Computed values

r2SCAN meta-GGA gives PdAu₈ (space group I4/mmm) an E_f of -0.05 eV per atom.